Computed values

PBE0-D3(BJ) on r2SCAN+rVV10 geometries predicts that the reaction In-O + H2O → In-OH + H-O of one molecule with one In-O bond in glassy InGaZnO₄ (at one 2.09 Å bond picked as typical, with the attacked In bonded to 5 O, and the leaving O to 1 Ga, 1 Zn and 1 In at angles of 102° and 137° to the bond) (remark: not checked against measurements; a learned potential made the glass; other bonds change too; the search is unsure in glasses with a metal) has a pre-reactive complex energy relative to the separated reactants (free molecule and empty glass) of -0.24 eV.

r²SCAN predicts that an O atom (bonded to 2 In and 2 Zn; 3.32 Å from the defect) at interstitial H (charge -1; as H on metal; nearest metals Zn at 1.7 Å, Zn at 1.8 Å, Zn at 2.2 Å, Zn at 2.7 Å and Zn at 2.9 Å) in amorphous In-Ga-Zn oxide (In:Ga:Zn = 1:1:4) (remark: such values missed their lab check; a learned potential made the glass; usually not the lowest form at this charge) has a ¹⁷O quadrupolar coupling constant C_Q of 1.81 MHz and an asymmetry η_Q of the quadrupole coupling tensor of 0.21.

rev-vdW-DF2//r2SCAN+rVV10 predicts that the reaction [C5H6O2]H* + Hf(NMe2)4 → [C5H6O2]Hf(NMe2)3* + HNMe2 (Hf(NMe2)4 = tetrakis(dimethylamido)hafnium) at a full inhibitor layer of acetylacetone (enol) (bound by Hacac → C5H7O2* + ½ H2; 2.5 per nm²) on pristine Ru(0001) (1.57 nm² cell) (remark: not checked against measurements) has an apparent activation energy relative to the separated reactants of -0.12 eV, an activation energy from the adsorbed state of 0.70 eV, a reaction energy from the separated reactants to the adsorbed products of -1.40 eV and an overall reaction energy, separated reactants to separated products of -0.76 eV.

r2SCAN ΔSCF on r2SCAN+rVV10 geometries gives a C atom (bonded to 3 H and C) of intact adsorbed butanal on O(2×1)/Mo(110) with threefold-hollow adsorption at θ_O = 0.5 (coverage 0.89 per nm²) (remark: its lab check passed, but had no case like this; the hole is probably overscreened in this small cell) an E_B(C 1s) (E_F = 0, calibrated to one experimental line) of 284.60 eV.

r²SCAN predicts that P on Si's site next to a vacancy of Zr in ZrSiO4 [I41/amd] (charge -3, C2v symmetry, local vibrational mode: the 2nd highest of 2) (remark: may lie within the host's longitudinal optical band) has a fractional contribution to the mode's kinetic energy from the larger contributor of 2 oxygen atoms 1.50 Å from the defect's phosphorus of 0.31, a proportion of the vibrational mode's kinetic energy carried by an O neighbour 1.50 Å away from the P of the defect (lesser share of 2 such neighbours) of 0.31, a fraction of the mode's kinetic energy localized on the defect's P atom of 0.20 and a polar angle θ of the displacement relative to c (defect P) of 0 °.

LAK on r2SCAN geometries predicts that an O atom (bonded to 1 In and 2 Ga at 1.79 to 2.20 Å) in amorphous indium gallium zinc oxide with an atomic ratio of In:Ga:Zn = 2:2:1 (defect-free, quenched sample 1) (remark: such values missed their lab check; a learned potential made the glass) has a ¹⁷O quadrupolar coupling constant C_Q of 4.59 MHz.

r²SCAN gives an In atom (bonded to 5 O; to 6 O without the defect; 2.41 Å from the defect) at an O vacancy holding one H (charge +1; as H on metal; the missing O was bonded to 2 In and 2 Zn; nearest metals Zn at 2.0 Å, In at 2.1 Å, In at 2.4 Å, Zn at 2.6 Å and Zn at 3.1 Å) in amorphous indium gallium zinc oxide with an atomic ratio of In:Ga:Zn = 3:1:1 (remark: not checked against measurements; a learned potential made the glass; without the cell's charged background, about 0.2 eV higher per unit of positive charge; with the core hole its sign may differ) an In 1s BE shift (initial state only) vs. mean In BE of the defect-free film of 0.46 eV and an In 1s BE shift (initial state only, same atom, defective minus pristine) of 0.46 eV.

PBEsol on r2SCAN+rVV10 geometries gives a freestanding Hf₀.₅Zr₀.₅O₂ membrane with (001) faces and 6 cation layers, derived from the polar oIII polymorph (Pca2_1) (polar axis c, Hf and Zr in alternate planes, 1×2 cell, with 2 × (OH⁻ added on the positive face and H⁺ added on the negative face), doped with 2 Y for Hf and 1 O vacancy per 53 Å² cell, dopants in the outermost cation layer at the polarization's negative face) (remark: not checked against measurements; sensitive to the arrangement of H) a change in E_vac(positive polar face) − E_vac(negative polar face) due to doping of -0.75 eV.

LAK + Landauer transport predicts that the Σ5 (001) twist grain boundary in fcc Ir (remark: the same calculation in r2SCAN missed its lab check) has a RA of 0.624 fΩ m², a mean probability of electron backscattering at the interface of 55.4 % and an area-normalised Landauer conductance, G/A of 0.8883 ×10¹⁵ S/m².

detailed balance with unit sticking on rev-vdW-DF2 gives SiF₄* on Si-terminated C54-TiSi₂(111) (remark: this method missed its lab check on binding energies) a log₁₀ of the desorption rate coefficient in s⁻¹ at 200 °C of 13.3, a log₁₀ of the desorption rate coefficient in s⁻¹ at 300 °C of 13.4 and a log₁₀ of the desorption rate coefficient in s⁻¹ at 400 °C of 13.5.

B2GP-PLYP-D3(BJ)//ωB97X-D3(BJ) gives gaseous Sb(OH)2 (name: dihydroxoantimony) (remark: not checked against measurements) a vertical ionization potential of 7.84 eV, an ionization energy (adiabatic) of 7.36 eV, a vertical electron affinity (VEA) of 0.72 eV, an adiabatic EA of 1.00 eV and a vertical photodetachment energy of the anion of 1.17 eV.

ωB97M-V//PBE0-D3(BJ) gives the gas-phase reaction V(iPr)Cl3 → VCl3 + iPr (remark: unsure, as CCSD(T) disagrees) a bond dissociation enthalpy, ΔH_298 of 150.4 kJ mol⁻¹, a Δ_rG (298 K, 1 bar) of 95 kJ mol⁻¹, a Δ_rG (500 K, 1 bar) of 57 kJ mol⁻¹ and a Δ_rG (700 K, 1 bar) of 20 kJ mol⁻¹.

CCSD(T)//ωB97X-D3(BJ) predicts that the SF₄⁻ + Cl dissociation channel of electron attachment to an isolated SF₄Cl molecule (remark: not checked against measurements) has a thermochemical onset at 0 K of -1.35 eV.

r2SCAN+rVV10 predicts that Zn_Al substitutional defect at the 180° DW on (112̄0) in wz-AlN (the armchair inversion boundary, charge -1, one defect per 107 Å² of wall, wall moving held flat) (remark: not checked against measurements; uncorrected for its images' field, which can attract the wall) has an energy barrier for the domain wall to step through the defect in the easier direction of 1.957 eV, a harder-direction activation barrier for a domain-wall step across the defect of 1.957 eV, an overall activation energy for the domain wall to cross the defect, easier direction of 2.110 eV and an E_a for domain-wall motion past the defect (overall, hard direction) of 2.110 eV.

transition-state theory on optB88-vdW//r2SCAN+rVV10 gives the reaction Ru(dmbd)(CO)3 → Ru(dmbd)(CO)2* + CO* (Ru(dmbd)(CO)3 = tricarbonyl(2,3-dimethylbutadiene)ruthenium) at a full inhibitor layer of ethanol (bound by EtOH → C2H5O* + ½ H2; 6.7 per nm²), less one molecule per cell, on clean (100)-oriented TiN surface (1.78 nm² cell, gas at 10 Pa) (remark: not checked against measurements; its electronic state is in doubt; with estimated vibrations) an Arrhenius activation energy of the reaction from the adsorbed state at 250 °C of 1.87 eV, a log10 of the rate constant from the adsorbed state in s⁻¹ at 250 °C of -6.2 and a log10 of the one-way (forward) rate per site in s⁻¹ at 250 °C, with no reverse reaction of -14.1.

B2GP-PLYP-D3(BJ)//ωB97X-D3(BJ) predicts that the gas-phase ion-pair formation e⁻ + YOBr → YBr⁺ + O⁻ + e⁻ (remark: not checked against measurements) has a thermochemical onset at 0 K of 11.77 eV.

scalar-relativistic r2SCAN predicts that an isolated pair of neutral F and V atoms (lowest electronic state found, classical scattering by the repulsive part of the potential, F striking V at rest, by laboratory energy) (remark: not checked against measurements) has a −(1/N)(dE/dx)_n at E = 137 eV of 117 eV Å², a −(1/N)(dE/dx)_n at E = 412 eV of 203 eV Å², a −(1/N)(dE/dx)_n at E = 1373 eV of 335 eV Å² and a −(1/N)(dE/dx)_n at E = 4119 eV of 424 eV Å².

transition-state theory on rev-vdW-DF2//r2SCAN+rVV10 gives the reaction Ru(tmm)(CO)3 → Ru(tmm)(CO)2* + CO (Ru(tmm)(CO)3 = tricarbonyl(trimethylenemethane)ruthenium) at a full inhibitor layer of bis(dimethylamino)dimethylsilane (bound by SiMe2(NMe2)2 + H* → SiC4H12N* + C2H7N; 1.9 per nm²) on disordered RuO₂ on Ru(0001) with an OH density of 3.8 nm⁻² (ruthenium native-oxide model) (1.57 nm² cell, gas at 10 Pa) (remark: not checked against measurements; a spectator ligand has slipped on or left its metal; from a constrained structure, not a true saddle; its electronic state is in doubt; one patch of a glass that a learned potential made; the constraint may raise the top; the true top may be higher; with estimated vibrations) a log10 of the rate constant from the adsorbed state in s⁻¹ at 250 °C of -15.6.

LAK predicts that filled β-Mn-type Mo₃Ni₂N (r2SCAN structure) has a ballistic conductance per unit area across the (001) plane of 0.182 ×10¹⁵ S/m², a ballistic conductance per unit area across the (110) plane of 0.168 ×10¹⁵ S/m² and a ballistic conductance per unit area across the (111) plane of 0.175 ×10¹⁵ S/m².

r2SCAN+rVV10 gives the reaction Si-H* + SiHCl3 → Si-Cl* + SiH2Cl2 (ligand's swap with surface hydrogen) on H-terminated Si(100)-(2×1) with one H per dimer atom (1.18 nm² cell) (remark: its k-points omit Γ, so the gap may be too wide) a highest occupied orbital energy E_HOMO of the unreacted slab (vacuum level at zero) of -5.25 eV, a lowest unoccupied energy level of the starting slab with respect to vacuum of -3.56 eV and a vacuum-referenced highest occupied level of the reacted slab once any volatile product has desorbed of -5.46 eV.

r2SCAN+rVV10 predicts that the reaction Mg(hfac)* + Cl* → Mg vacancy + MgCl(hfac)(g) at a top Mg atom (originally bonded to 5 Cl) on MgCl₂ (101̄4) surface (1.56 nm² cell) (remark: not checked against measurements) has an E_des of the etch product of 2.67 eV.

RPA+rSE@PBEsol//r2SCAN+rVV10 gives NH3 adsorbed on fluorinated rutile TiO2(110), with 5.2 terminal F and 5.2 bridging F per nm² (coverage 0.87 per nm², intact) (remark: not checked against measurements; depends on the slab's thickness; the surface is metastable, as it has a lower form) an adsorption energy (negative if bound) of -0.77 eV.

LAK on r2SCAN geometries gives a Zn atom (neighbours O at 1.98, 2.03, 2.06 and 2.08 Å; H at 1.80 Å; nearest metal Zn at 2.86 Å; 1.8 Å from the defect) at interstitial H (charge 0; as H on metal; nearest metals Zn at 1.7 Å, Zn at 1.8 Å, Zn at 3.0 Å, Zn at 3.2 Å and Zn at 3.3 Å) in amorphous ternary oxide containing gallium and zinc in a mole ratio of 1 to 5 (remark: a learned potential made the glass; this form is never the stable one in HSE06) a s-projected atomic spin population (PAW sphere) of -0.009 electrons, a p-electron spin moment of the atom within its PAW sphere of -0.003 electrons and a spin-up minus spin-down d occupation in the atom's PAW sphere of 0.059 electrons.

GGA-PBEsol predicts that the band of the bend of OH bonded to two Hf (the 3rd highest in wavenumber of 4 such; one mode per cell) at the reacting site before the step (O)2HfCl2* + H2O → (O)2HfCl(OH)* + HCl (earlier: HfCl4 binds at O-H and loses Cl as HCl, then the grafted group loses Cl as HCl to another O-H) on hydroxylated m-HfO₂(1̄11) (2.3 terminal OH and 2.3 μ-OH per nm²) (1.3 nm² cell) (remark: such values missed their lab check in r2SCAN+rVV10) has a harmonic frequency ω of 978 cm⁻¹.